Computed values

wurtzite AlN (P63mc), (10-10) surface, 13.5 Å film by HSE06@PBE => ionization potential 6.59 eV [experiment: AlN (P63mc): ionisation energy 9.5 eV (air-exposed epitaxial film, unchanged after sputter and anneal, synchrotron ARUPS)]
HfTiO4(010) surface (Pc, no. 7), 14.7 Å slab by DFT (LDA) => ionization potential 7.64 eV
alpha-GeTe (R3m), (11-20) surface, 12.7 Å film by DFT-PBE => ionization potential 4.77 eV
HfO2, film, in (100) orientation,, approximately 10 Å thick, with Se on the outermost O sites by r2SCAN+rVV10 => ionization potential 5.60 eV
InGa2Al2As5 (Imm2), (010) surface, 6.1 Å film by DFT (LDA) => ionization potential 5.23 eV
monoclinic InGaO3(100) surface (C2/m, no. 12), 19.4 Å slab by PBEsol+D3(BJ) => ionization potential 6.62 eV
Bi2Sb2SeSTe4, nanosheet by HSE06@PBE => ionization potential 5.43 eV
CdZnSe2(11-20) surface (P3m1, no. 156), 6.2 Å slab by HSE06@PBE => ionization potential 6.46 eV
SrS, (001) film, about 9 Å thick, with Pb for the outermost Sr by optB88-vdW => ionization potential 4.40 eV
orthorhombic PbF2(001) surface, 3.9 Å slab by AM05 => ionization potential 6.58 eV
BaZnPF(100) surface (P4/nmm, no. 129), 8.3 Å slab by vdW-DF2 => ionization potential 3.74 eV
PbGeO2 (Pc, no. 7), nanosheet, 1-layer slab by rev-vdW-DF2 => ionization potential 4.85 eV
HfZrO4 (Cmmm), (100) surface, 10.4 Å film by rev-vdW-DF2 => ionization potential 7.23 eV
GaAlN2(010) surface (Cm, no. 8), 4.8 Å slab by PBE+D3 => ionization potential 5.36 eV
InP, film, in (110) orientation,, approximately 8 Å thick, with Sb on the outermost P sites by BLYP => ionization potential 3.87 eV
C, F_C defect in a sheet, substitution level 1/32 by DFT-PBE => ionization potential 4.32 eV